Simulation summary

Compound, Symmetry, System, Method, Pairwise interaction energy ΔE_int (positive = repulsive) [eV]
Y3Cu9ZnGa5, C2/m, close pair, PET-OMat-S (machine-learned potential), 0.010